Calculations on tetragonal Ru₃CrTa₄ in P4/mmm with DFT-r2SCAN yield a formation energy of -0.3 eV atom⁻¹.